Simulation summary

Q: What does transition-state theory on rev-vdW-DF2//r2SCAN+rVV10 (no better than guessing on published processes) give for the initial uptake of bis(ethylcyclopentadienyl)ruthenium after the inhibitor acetic acid (100 Pa; a layer with a one-molecule gap in each cell wherever it stays, which leaves SiOCH with none) on clean W(110) vs. methylated amorphous SiO2 as a proxy for SiOCH, with Si-CH3 and OH densities of 2.8 and 1.4 nm⁻² (precursor pressure of 10 Pa) (remark: this method missed its lab check on sticking probabilities; first steps on ideal surfaces, not a film's selectivity; one patch of a glass that a learned potential made; the slab may have a lower form; this approach missed its lab check on selectivity; uptake on SiOCH may be too high; uptake on W(110) is rough)?
A: The log10 of the uptake rate on W(110) over that on SiOCH (250 °C) is -0.6 and the log10 of the uptake rate on W(110) over that on SiOCH (350 °C) is -1.3.